r2SCAN+rVV10 gives WF6 adsorbed on a full inhibitor layer of aniline (bound by aniline → C6H6N* + ½ H2; 2.7 per nm²), less one molecule per cell, on bare W(110) (1.48 nm² cell) a shortest distance from the molecule's F to the surface's W of 2.06 Å, a height of the precursor's W above the undisturbed layer's top heavy atom of 0.1 Å and a net Bader charge of the adsorbed molecule of -1.90 e.